Calculated properties

With DFT (PBEsol), we obtain for CoAg2Cu (space group P2/m) (-1.6% biaxial strain in the (010) plane) (remark: doubtful) an avg. in-plane stress (+ = tension) of -4.090 GPa.

Calculations on trigonal CoCuSn2 (space group P-3m1, #164) (-0.8% biaxial strain in the (11-20) plane) with DFT (PBEsol) (remark: doubtful) yield an avg. in-plane stress (+ = tension) of -1.333 GPa.

With rev-vdW-DF2, we obtain for WS3 (space group Pm-3m) (-2.4% biaxial strain in the (111) plane) an avg. in-plane stress (+ = tension) of -2.844 GPa.

With DFT (PBEsol), we obtain for pyrochlore Cd2Ta2O7 (-1.5% biaxial strain in the (001) plane) an avg. in-plane stress (+ = tension) of -4.585 GPa.

Calculations on hexagonal MoSeTe (space group P-6m2, #187) (-2% biaxial strain in the (0001) plane) with rev-vdW-DF2 yield an avg. in-plane stress (+ = tension) of -3.881 GPa.

With DFT (PBE), we obtain for tetragonal CaCu2O2 (space group I4_1/amd, #141) (+2% biaxial strain in the (001) plane) (remark: doubtful) an avg. in-plane stress (+ = tension) of 1.450 GPa.

With DFT-LDA, we obtain for hexagonal In3GaN4 (space group P6_3mc, #186) (+2% biaxial strain in the (10-10) plane, other dimensions held) an avg. in-plane stress (+ = tension) of 6.648 GPa.

With DFT (PBEsol), we obtain for tetragonal BaSrHf2O6 (space group P4/mmm, #123) (-1.5% biaxial strain in the (001) plane) an avg. in-plane stress (+ = tension) of -6.640 GPa.

With DFT (PBEsol), we obtain for monoclinic Pt2NiCu3 (space group Cm, #8) (-3% biaxial strain in the (001) plane, other dimensions held) an avg. in-plane stress (+ = tension) of -18.32 GPa.

With DFT (PBEsol), we obtain for rutile GeO2 (space group P42/mnm) (+2% biaxial strain in the (001) plane, other dimensions held) an avg. in-plane stress (+ = tension) of 8.383 GPa.

Calculations on orthorhombic CuSn4 (space group Ccce, #68) (+1.5% biaxial strain in the (010) plane) with DFT (PBEsol) (remark: doubtful: the k-mesh, or the interpolation on it, may be too coarse) yield an avg. in-plane stress (+ = tension) of 1.284 GPa.

Calculations on trigonal Sn2GeTe3 (space group P-3m1, #164) (-1% biaxial strain in the (11-20) plane) with DFT (PBEsol) yield an avg. in-plane stress (+ = tension) of -0.969 GPa.

With DFT (PBEsol), we obtain for W3MoO12 (space group I4mm) (+1% biaxial strain in the (001) plane, other dimensions held) an avg. in-plane stress (+ = tension) of 5.171 GPa.

Calculations on orthorhombic CaHf2O5 (space group Cmcm, #63) (+1.5% biaxial strain in the (001) plane) with r2SCAN meta-GGA yield an avg. in-plane stress (+ = tension) of 4.550 GPa.

Calculations on monoclinic In2Ga8As5Sb5 (space group Cm, #8) (+1% biaxial strain in the (001) plane) with DFT (PBEsol) yield an avg. in-plane stress (+ = tension) of 0.869 GPa.

With r2SCAN meta-GGA, we obtain for YSc2N3 (space group C2/m) (+2% biaxial strain in the (100) plane) an avg. in-plane stress (+ = tension) of 8.406 GPa.

Calculations on monoclinic ScGa2AlO6 (space group Cm, #8) (+4.5% biaxial strain in the (001) plane) with DFT-LDA yield an avg. in-plane stress (+ = tension) of 14.19 GPa.

Calculations on tetragonal Cd2SeTe (space group P-4m2, #115) (+3% biaxial strain in the (001) plane, other dimensions held) with DFT (PBEsol) yield an avg. in-plane stress (+ = tension) of 2.612 GPa.

Calculations on orthorhombic Ge3Si7 (space group Imm2, #44) (+1.6% biaxial strain in the (001) plane, other dimensions held) with DFT (PBEsol) yield an avg. in-plane stress (+ = tension) of 3.021 GPa.

With PBE+D3(BJ), we obtain for Hf3V2Se10 (space group P-3m1) (+3% biaxial strain in the (0001) plane) an avg. in-plane stress (+ = tension) of 4.454 GPa.

With DFT (PBEsol), we obtain for orthorhombic In3Sb (space group Pmm2, #25) (-1.2% biaxial strain in the (100) plane) an avg. in-plane stress (+ = tension) of -1.073 GPa.

Calculations on rhombohedral In5Sn (space group R32, #155) (+2% biaxial strain in the (0001) plane) with PBE+SOC yield an avg. in-plane stress (+ = tension) of 0.664 GPa.

With DFT (PBE), we obtain for WGa2B2 (space group Imm2) (-2.4% biaxial strain in the (100) plane, other dimensions held) an avg. in-plane stress (+ = tension) of -10.96 GPa.

With DFT (PBEsol), we obtain for Ge2HfN4 (space group Pm) (+4.5% biaxial strain in the (010) plane) an avg. in-plane stress (+ = tension) of 13.10 GPa.